First-principles data

Formula	Space group	Case	Functional	Remark	Result
HfZr2SnS8	Cm	sheet, 2 layers	PBE+D3(BJ)	doubtful: differences from other cells or methods may come from unequal k-meshes, smearings or other settings	harmonic mean of the directional hole effective masses 0.356 m₀
monoclinic HgCd2Mg2TeSe4	C2, No. 5	-	DFT (r2SCAN)	-	harmonic mean of the directional hole effective masses 0.345 m₀; formation energy referenced to the C2 phases of Mg2Cd2HgTe5 and Mg2Cd2HgSe5 15.35 meV per atom
YCl3	C2/m	sheet, 2 layers	rSCAN	doubtful	harmonic mean of the directional hole effective masses 4.683 m₀
PbS (lead sulphide)	-	2D slab	DFT-PBE	-	harmonic mean of the directional hole effective masses 0.308 m₀